Simulation summary

crystal & space group & system & method & remark & result \\
\hline
rhombohedral Ge₃Bi₂Te₆ & R3̄m & under +5.4% shear between [11̄00] and [0001] & r²SCAN+rVV10 & - & mh* (harmonic average over directions) 0.166 m_0; total energy per atom referenced to zero strain 3.139 meV atom⁻¹; shear stress 0.168 GPa \\
tetragonal ordered Cs₀.₆Na₀.₄Cl₀.₆I₀.₂Br₀.₂ & I4̄m2 & - & r2SCAN & - & mh* (harmonic average over directions) 0.999 m_0 \\
tetragonal xenon dichloride & I4/mmm & - & rVV10 & doubtful & mh* (harmonic average over directions) 7.404 m_0 \\
TlYbS2 & P63/mmc & - & PBEsol & 4f levels left out & mh* (harmonic average over directions) 0.315 m_0; Voigt–Reuss–Hill shear modulus 29.41 GPa; VRH Young's modulus 74.62 GPa; C11 91.88 GPa; C12 31.95 GPa \\